r2SCAN+rVV10 run on Hf(NMe2)4 adsorbed on GaAs(100)-(2×2), ending in As-S pairs, coverage 0.78 per nm², intact (remark: a bond of the surface opens) finished: shortest bond from adsorbate N to surface As = 2.02 Å, largest change in Hf-N bond length on adsorption = 0.243 Å, largest change in C-N bond length on adsorption = 0.021 Å